| formula | theory | result |
|---|---|---|
| Sn for Si in plane 1 (site 1, with 3 Ge and 1 Si as neighbours) at a contact of amorphous Ti0.50(Si,Ge)0.50 on Si0.5Ge0.5, sample 15 | r²SCAN (VASP, relaxed) | segregation energy from the bulk -0.417 eV; shift of the electron barrier 0.0293 eV; volume added by the dopant 9.06 Å³ |
| As migration path Si(0)-Si(+2)-O at the SiO2-on-Si(001) interface (model A, entry 34, Si-Si spacing 2.38 Å, Si-O-Si angle 142 deg) | PET-MAD (a learned potential) | energy change in the hop 0.931 eV; migration barrier 1.65 eV |
| the insertion of CHI into H3C-SiH2SiH3 | CCSD(T) at the basis limit | insertion barrier 22.87 kJ/mol; reaction energy -366.49 kJ/mol; singlet-triplet gap of the attacker 21.16 kJ/mol |
| Sb dopant occupying Si site 1 in the amorphous Ti0.50Si0.50 contact film on Si (wide sample 4, neighboring atoms: 2 Ti and 4 Si) | PET-MAD (a learned potential, unrelaxed) | segregation energy from the bulk 0.0672 eV |
| H migrating along Zn-Si³⁺-O (Zn substituting for Si⁰) at the Si(110)/SiO2 interface (model H, entry 52, Si-Si bond length 2.31 Å, Si-O-Si bond angle 146°) under -2.0% strain in charge state +1 | PET-MAD (a learned potential) | formation energy relative to the atom in crystalline Si and a host with the same charge -1.56 eV; energy change in the hop 1.29 eV |
| N hopping along O-Si⁴⁺-O at a Si(110)/SiO2 interface, model A (around 29: Si-O-Si 143° and 157°) at -1.2% strain | PET-MAD (a learned potential) | formation energy relative to the atom in crystalline Si 3.11 eV; energy change in the hop 0.636 eV |
| Σ9(221) grain boundary in Ir with S for its roomy atom and Cl for its tight atom | PET-MAD (a learned potential) | segregation energy per defect -2.07 eV; excess volume 2.04 Å |
| C for Si in plane 4 (site 1, with 4 Si as neighbours) at a contact of amorphous Ti0.50Si0.50 on Si, wide sample 5 | a tunnelling model on r²SCAN (VASP, relaxed) | log10 of the contact resistivity in Ω cm² -9.13 |
| Σ = 5 (210) coincidence-site-lattice boundary in Cu with S occupying interstitial void 1 in a 3-fold cell | r²SCAN (our DFT code, on a learned potential's structure) | specific resistance 0.5009 fΩ m² |
| Ga diffusion path Ge–O–Si²⁺ across bridge 13 (∠Si–O–Si = 143°) in +2.4%-strained Si(001)/SiO2 interface model B, with Ge substituting for Si²⁺ | PET-MAD (a learned potential) | energy change in the hop 1.10 eV; migration barrier 1.38 eV |
| Sb_Si at the a-Ti0.50(Si,Ge)0.50/Si0.5Ge0.5 interface (wide sample 3, layer 5, site 1, nearest neighbors: 3 Ge, 1 Si) | HSE06 + spin-orbit coupling | segregation energy from the bulk -0.797 eV; shift of the electron barrier -0.447 eV |
| oxygen on Pd(111) | the mean of r²SCAN and BEEF-vdW | O adsorption energy at 1/4 ML -1.40 eV; O adsorption energy from 1/4 to 1/2 ML -0.629 eV; O adsorption energy from 1/2 to 1 ML 0.646 eV; change in work function at 1/4 ML 0.55 eV; upright O vibration at 1/4 ML 450 cm⁻¹; energy of swapping the top two layers under oxygen 0.00 eV/atom |
| reaction in which Si(SiH3)2 inserts into the bond between H3C and SiH3 | OrbMol (a learned potential, on PBE0 structures) | insertion barrier 27.72 kJ/mol; reaction energy -214.13 kJ/mol; singlet-triplet gap of the attacker 49.35 kJ/mol |
| (10-11) GB in Ru with S inserted in interstice 1 | PET-MAD (a learned potential) | segregation energy per defect -0.218 eV; boundary energy 0.134 J/m²; excess volume 1.04 Å |
| Σ5(310) grain boundary in Co with S at interstitial site 1 and B at interstitial site 3 | r²SCAN (our DFT code) | segregation energy per defect -1.89 eV; boundary energy -1.67 J/m² |
| a Σ7(123) grain boundary in Cu with C in hole 2 | PET-MAD (a learned potential) | segregation energy per defect -0.651 eV; boundary energy 0.488 J/m²; excess volume 0.367 Å |
| In-on-Ge defect in atomic layer 1 (site 3, next to 2 Ge and 2 Si atoms) of the Si0.5Ge0.5/amorphous Ti0.50(Si,Ge)0.50 junction, sample 7 | HSE06 + spin-orbit coupling | segregation energy from the bulk -1.24 eV; shift of the electron barrier 0.383 eV |
| substitutional Sb on Si site 1 (4 Pt neighbors) in the amorphous Pt0.50Si0.50 contact film on Si (sample 2) | a tunnelling model on r²SCAN (VASP, relaxed) | log10 of the contact resistivity in Ω cm² -8.86 |
| oxygen adsorbed on a single atomic layer of silver on titanium (0001) subjected to +2% strain | PET-MAD (a learned potential) | O adsorption energy at 1/4 ML -1.60 eV; O adsorption energy from 1/4 to 1/2 ML -0.318 eV; O adsorption energy from 1/2 to 1 ML 1.11 eV; upright O vibration at 1/4 ML 316 cm⁻¹ |
| Co Σ5(210) GB with interstitial S (site 1) and a vacancy (compressed site) | PET-OMATPES (a learned potential) | segregation energy per defect -2.00 eV; boundary energy -0.972 J/m²; excess volume 0.799 Å |
| wide sample 1 of the Si/amorphous Ti0.50Si0.50 interface with S in place of Si at site 6 of layer 1 (surrounded by 4 Ti and 3 Si) | a tunnelling model on r²SCAN (VASP, unrelaxed) | log10 of the contact resistivity in Ω cm² -9.39 |
| Ge migration along Si³⁺–O–Si⁴⁺ at the Si(110)/SiO2 interface (model D, across bridge 28, Si–O–Si angle 158°) | HSE06 (CP2K, on relaxed structures) | formation energy relative to the atom in crystalline Si 4.30 eV; energy change in the hop -0.185 eV |
| oxygen on Zr(0001), after 1 L of O2 at 600 K | kinetic Monte Carlo on BEEF-vdW (VASP) | oxygen coverage 0.15 ML |
| S hopping along O-Si⁴⁺-CH2(for O) in amorphous SiO2, model E (around 100: Si-O-Si 136° and 129°) | PET-MAD (a learned potential) | formation energy relative to the atom in crystalline Si 2.03 eV; migration barrier 0.981 eV |
| B substituting for Si in plane 2 (site 1, 4 Si neighbors) at the a-Zr0.50Si0.50/Si interface, sample 3 | HSE06 + spin-orbit coupling | segregation energy from the bulk -0.92 eV; shift of the electron barrier 0.359 eV |
| C-doped Mo Σ3(110) twist GB (interstitial site 1) | LDA (SIESTA, on a learned potential's structure, single-ζ) | specific resistance 1.260 fΩ m² |
| a Σ3(112) grain boundary in Mo with O in hole 1 and O in hole 2 and O for its tight atom, in a 2-fold cell | PET-MAD (a learned potential) | segregation energy per defect -1.87 eV; boundary energy -3.11 J/m²; excess volume 0.870 Å |
| Sb for Si in plane 4 (site 2, with 4 Si as neighbours) at a contact of amorphous Hf0.50Si0.50 on Si, sample 1 | r²SCAN (VASP, relaxed) | segregation energy from the bulk -0.316 eV; shift of the electron barrier -0.686 eV; volume added by the dopant 7.84 Å³ |
| P-doped Rh Σ11(113) grain boundary (loose and tight sites both substituted) | PET-MAD (a learned potential) | segregation energy per defect -1.09 eV; boundary energy -2.49 J/m²; excess volume 2.41 Å |
| C hopping along O-Si³⁺-O in amorphous SiO2 with an oxygen vacancy (around 1: Si-O-Si 115° and 127°) at +0.2% strain | PET-MAD (a learned potential) | energy change in the hop 0.408 eV; migration barrier 0.659 eV |
| oxygen adsorbed on Ir(111) after dosing 30 L O2 at 300 K | r²SCAN (VASP) | adsorption energy of the last O atoms -1.37 eV; mean O adsorption energy -1.56 eV |
| a (10-11) grain boundary in Ru with O in hole 3 | LDA (SIESTA, on a learned potential's structure, basis: double-ζ polarised, mesh ang: 30, reach ang: 12, transmission mesh ang: 130) | specific resistance 0.5789 fΩ m² |